formula; symmetry; theory; result
CaGa2Se4; I422; r2SCAN+rVV10; "Ga 4s electron count per atom (filled states) 1.0; DOS-weighted average of E − E_VBM over occupied Ga 4s states -6.80 eV; Ga 4p electron count per atom (filled states) 1.7; Se 4p electron count per atom (filled states) 4.7; DOS-weighted average of E − E_VBM over occupied Se 4p states -2.05 eV"
Nb3CoAl2C; #227; r2SCAN meta-GGA; "C 2p electron count per atom (filled states) 3.2; centroid of the occupied C 2p PDOS (E_F = 0) -4.36 eV"
RbAg5Cl8; P-1; r2SCAN+rVV10; "Rb 4p electron count per atom (filled states) 6.0; DOS-weighted average of E − E_VBM over occupied Rb 4p states -10.14 eV; Ag 4d electron count per atom (filled states) 9.7; DOS-weighted average of E − E_VBM over occupied Ag 4d states -2.65 eV; Cl 3p electron count per atom (filled states) 5.5; DOS-weighted average of E − E_VBM over occupied Cl 3p states -2.87 eV"
RbCe2S6; Immm; r2SCAN+rVV10; "Rb 4p electron count per atom (filled states) 6.0; centroid of the occupied Rb 4p PDOS (E_F = 0) -11.35 eV; Ce 5d electron count per atom (filled states) 2.0; Ce 4f electron count per atom (filled states) 1.1; centroid of the occupied Ce 4f PDOS (E_F = 0) -1.02 eV; S 3p electron count per atom (filled states) 4.4"
RbCdBrCl2; #123; r2SCAN+rVV10; "Cl 3p electron count per atom (filled states) 5.7; DOS-weighted average of E − E_VBM over occupied Cl 3p states -1.56 eV"
Pb4(BO3)2(SO4); #14; r2SCAN meta-GGA; "Pb 6s electron count per atom (filled states) 1.9; DOS-weighted average of E − E_VBM over occupied Pb 6s states -5.37 eV; Pb 6p electron count per atom (filled states) 0.9; DOS-weighted average of E − E_VBM over occupied Pb 6p states -3.29 eV; B 2p electron count per atom (filled states) 1.0; DOS-weighted average of E − E_VBM over occupied B 2p states -4.48 eV"
Hf6MnSb2; #189; r2SCAN meta-GGA; "Sb 5p electron count per atom (filled states) 3.6; centroid of the occupied Sb 5p PDOS (E_F = 0) -3.98 eV"
Mg3Pd2Au; #123; r2SCAN meta-GGA; "Pd 4d electron count per atom (filled states) 9.7; centroid of the occupied Pd 4d PDOS (E_F = 0) -3.17 eV; Au 5d electron count per atom (filled states) 9.8; centroid of the occupied Au 5d PDOS (E_F = 0) -5.16 eV"